{"compound": "CH3CCC(CH3)O adsorbed on Mo(110)", "method": "detailed balance with unit sticking on rev-vdW-DF2", "remark": "this method missed its lab check on binding energies", "log10 of the desorption rate constant in s⁻¹ at 200 °C": -32.3, "log10 of the desorption rate constant in s⁻¹ at 300 °C": -23.1, "log10 of the desorption rate constant in s⁻¹ at 400 °C": -16.8}
{"compound": "CpH* on HfN(100) (Hf/N termination)", "method": "detailed balance with unit sticking on RPBE//rev-vdW-DF2", "remark": "the same calculation in rev-vdW-DF2 missed its lab check on binding energies; the program warned about an electronic state", "log10 of the desorption rate constant in s⁻¹ at 200 °C": 11.4, "log10 of the desorption rate constant in s⁻¹ at 300 °C": 12.5, "log10 of the desorption rate constant in s⁻¹ at 400 °C": 13.2}
{"compound": "MoI₃ surface species on an MoSi₂(112) slab (tetragonal, Si-terminated)", "method": "detailed balance with unit sticking on optB88-vdW//rev-vdW-DF2", "remark": "the same calculation in rev-vdW-DF2 missed its lab check on binding energies", "log10 of the desorption rate constant in s⁻¹ at 200 °C": -37.7, "log10 of the desorption rate constant in s⁻¹ at 300 °C": -27.9, "log10 of the desorption rate constant in s⁻¹ at 400 °C": -21.1}
{"compound": "Al(N(CH₃)₂)Br₂(ads) on Al₃Ta(110) with outermost Al layer", "method": "detailed balance with unit sticking on rev-vdW-DF2", "remark": "this method missed its lab check on binding energies", "log10 of the desorption rate constant in s⁻¹ at 200 °C": -10.8, "log10 of the desorption rate constant in s⁻¹ at 300 °C": -5.7, "log10 of the desorption rate constant in s⁻¹ at 400 °C": -2.2}
{"compound": "AlCl on Rh(111)", "method": "detailed balance with unit sticking on optB88-vdW//rev-vdW-DF2", "remark": "the same calculation in rev-vdW-DF2 missed its lab check on binding energies", "log10 of the desorption rate constant in s⁻¹ at 200 °C": -18.5, "log10 of the desorption rate constant in s⁻¹ at 300 °C": -12.6, "log10 of the desorption rate constant in s⁻¹ at 400 °C": -8.4}
{"compound": "AlH₂(Me-amd)* on Ru(0001)", "system": "Me-amd: N,N'-dimethylacetamidinate", "method": "detailed balance with unit sticking on rev-vdW-DF2", "remark": "this method missed its lab check on binding energies; some starts fell apart, so it may be short-lived", "log10 of the desorption rate constant in s⁻¹ at 200 °C": -20.3, "log10 of the desorption rate constant in s⁻¹ at 300 °C": -13.7, "log10 of the desorption rate constant in s⁻¹ at 400 °C": -9.2}
{"compound": "cyclic surface species [CH₂CH₂CH₂CH₂CHCH] on the Si termination of Mo₅Si₃(110)", "method": "detailed balance with unit sticking on rev-vdW-DF2", "remark": "this method missed its lab check on binding energies", "log10 of the desorption rate constant in s⁻¹ at 200 °C": 3.2, "log10 of the desorption rate constant in s⁻¹ at 300 °C": 5.7, "log10 of the desorption rate constant in s⁻¹ at 400 °C": 7.5}
{"compound": "CH2NCCH adsorbed on Al/Co-terminated CoAl(110)", "method": "detailed balance with unit sticking on r²SCAN+rVV10//rev-vdW-DF2", "remark": "the same calculation in rev-vdW-DF2 missed its lab check on binding energies; the slab's lower magnetic state isn't used", "log10 of the desorption rate constant in s⁻¹ at 200 °C": -22.1, "log10 of the desorption rate constant in s⁻¹ at 300 °C": -14.9, "log10 of the desorption rate constant in s⁻¹ at 400 °C": -9.9}
{"compound": "HCN on the Si-terminated (111) surface of CoSi₂", "method": "detailed balance with unit sticking on optB88-vdW//rev-vdW-DF2", "remark": "the same calculation in rev-vdW-DF2 missed its lab check on binding energies", "log10 of the desorption rate constant in s⁻¹ at 200 °C": 4.1, "log10 of the desorption rate constant in s⁻¹ at 300 °C": 6.3, "log10 of the desorption rate constant in s⁻¹ at 400 °C": 7.9}
{"compound": "MoOBr3 adsorbed on Si-terminated Mo3Si(110)", "method": "detailed balance with unit sticking on rev-vdW-DF2", "remark": "this method missed its lab check on binding energies; some starts fell apart, so it may be short-lived", "log10 of the desorption rate constant in s⁻¹ at 200 °C": -17.9, "log10 of the desorption rate constant in s⁻¹ at 300 °C": -11.4, "log10 of the desorption rate constant in s⁻¹ at 400 °C": -6.8}
{"compound": "Ir(acac)(CO)₂(ads) on Ir(111)", "system": "acac: acetylacetonate", "method": "detailed balance with unit sticking on r²SCAN+rVV10//rev-vdW-DF2", "remark": "the same calculation in rev-vdW-DF2 missed its lab check on binding energies", "log10 of the desorption rate constant in s⁻¹ at 200 °C": -19.0, "log10 of the desorption rate constant in s⁻¹ at 300 °C": -12.5, "log10 of the desorption rate constant in s⁻¹ at 400 °C": -7.9}
{"compound": "Al(CH₃)Cl₂ on the Al-terminated (110) surface of Al₃Ti", "method": "detailed balance with unit sticking on RPBE//rev-vdW-DF2", "remark": "the same calculation in rev-vdW-DF2 missed its lab check on binding energies", "log10 of the desorption rate constant in s⁻¹ at 200 °C": 7.7, "log10 of the desorption rate constant in s⁻¹ at 300 °C": 9.3, "log10 of the desorption rate constant in s⁻¹ at 400 °C": 10.3}
{"compound": "SiI₃OCH(CH₃)₂ adsorbate on a Si/Ti-terminated (131) slab of C54-type TiSi₂ (bulk axes a < b < c)", "method": "detailed balance with unit sticking on optB88-vdW//rev-vdW-DF2", "remark": "the same calculation in rev-vdW-DF2 missed its lab check on binding energies; an adsorbate has partly split; some starts fell apart, so it may be short-lived", "log10 of the desorption rate constant in s⁻¹ at 200 °C": -12.8, "log10 of the desorption rate constant in s⁻¹ at 300 °C": -7.4, "log10 of the desorption rate constant in s⁻¹ at 400 °C": -3.7}
{"compound": "PF3 adsorbed on Mo/N-terminated β-Mo2N(001)", "method": "detailed balance with unit sticking on rev-vdW-DF2", "remark": "this method missed its lab check on binding energies; some starts fell apart, so it may be short-lived", "log10 of the desorption rate constant in s⁻¹ at 200 °C": 1.4, "log10 of the desorption rate constant in s⁻¹ at 300 °C": 4.0, "log10 of the desorption rate constant in s⁻¹ at 400 °C": 5.8}
{"compound": "CH3Cl adsorbed on W(110)", "method": "detailed balance with unit sticking on rev-vdW-DF2", "remark": "this method missed its lab check on binding energies", "log10 of the desorption rate constant in s⁻¹ at 200 °C": 8.7, "log10 of the desorption rate constant in s⁻¹ at 300 °C": 9.7, "log10 of the desorption rate constant in s⁻¹ at 400 °C": 10.4}
{"compound": "SiH3CH3 adsorbed on Ni-terminated δ-Ni2Si(100) (axes b < a < c)", "method": "detailed balance with unit sticking on optB88-vdW//rev-vdW-DF2", "remark": "the same calculation in rev-vdW-DF2 missed its lab check on binding energies", "log10 of the desorption rate constant in s⁻¹ at 200 °C": -1.0, "log10 of the desorption rate constant in s⁻¹ at 300 °C": 2.0, "log10 of the desorption rate constant in s⁻¹ at 400 °C": 4.1}
{"compound": "Al(C2H5)2(acac) adsorbed on Al-terminated θ-CuAl2(001)", "system": "acac: acetylacetonate", "method": "detailed balance with unit sticking on rev-vdW-DF2", "remark": "this method missed its lab check on binding energies", "log10 of the desorption rate constant in s⁻¹ at 200 °C": -0.8, "log10 of the desorption rate constant in s⁻¹ at 300 °C": 2.9, "log10 of the desorption rate constant in s⁻¹ at 400 °C": 5.5}
{"compound": "Al(MeCp) adsorbed on Al/Sc-terminated Al3Sc(111)", "method": "detailed balance with unit sticking on rev-vdW-DF2", "remark": "this method missed its lab check on binding energies", "log10 of the desorption rate constant in s⁻¹ at 200 °C": -2.0, "log10 of the desorption rate constant in s⁻¹ at 300 °C": 1.2, "log10 of the desorption rate constant in s⁻¹ at 400 °C": 3.4}
{"compound": "CH3CH2CH2CH3 adsorbed on Al/Rh-terminated RhAl(110)", "method": "detailed balance with unit sticking on rev-vdW-DF2", "remark": "this method missed its lab check on binding energies", "log10 of the desorption rate constant in s⁻¹ at 200 °C": 10.7, "log10 of the desorption rate constant in s⁻¹ at 300 °C": 11.6, "log10 of the desorption rate constant in s⁻¹ at 400 °C": 12.1}
{"compound": "BH2N(C(CH3)(NCH3))(CH3) adsorbed on Ni(111)", "method": "detailed balance with unit sticking on optB88-vdW//rev-vdW-DF2", "remark": "the same calculation in rev-vdW-DF2 missed its lab check on binding energies", "log10 of the desorption rate constant in s⁻¹ at 200 °C": -4.4, "log10 of the desorption rate constant in s⁻¹ at 300 °C": -0.1, "log10 of the desorption rate constant in s⁻¹ at 400 °C": 2.8}
{"compound": "Ta(CH₃O)₅ on the Si-terminated (101̄2) surface of TaSi₂", "method": "detailed balance with unit sticking on r²SCAN+rVV10//rev-vdW-DF2", "remark": "the same calculation in rev-vdW-DF2 missed its lab check on binding energies", "log10 of the desorption rate constant in s⁻¹ at 200 °C": 0.6, "log10 of the desorption rate constant in s⁻¹ at 300 °C": 4.2, "log10 of the desorption rate constant in s⁻¹ at 400 °C": 6.7}
{"compound": "PH₃ on the Ni/Si-terminated (111) surface of NiSi", "method": "detailed balance with unit sticking on optB88-vdW//rev-vdW-DF2", "remark": "the same calculation in rev-vdW-DF2 missed its lab check on binding energies", "log10 of the desorption rate constant in s⁻¹ at 200 °C": 8.5, "log10 of the desorption rate constant in s⁻¹ at 300 °C": 9.7, "log10 of the desorption rate constant in s⁻¹ at 400 °C": 10.6}
{"compound": "Al(C2H5)F2 adsorbed on Al-terminated RuAl(100)", "method": "detailed balance with unit sticking on rev-vdW-DF2", "remark": "this method missed its lab check on binding energies", "log10 of the desorption rate constant in s⁻¹ at 200 °C": -7.6, "log10 of the desorption rate constant in s⁻¹ at 300 °C": -3.1, "log10 of the desorption rate constant in s⁻¹ at 400 °C": 0.0}